First-principles data

[DFT (PBEsol)] BaPbZr2O6 (P4/mmm), +3% uniaxial strain along [110], other dimensions held (remark: doubtful): hole eff. mass (directional harmonic avg.) = 1.536 m_0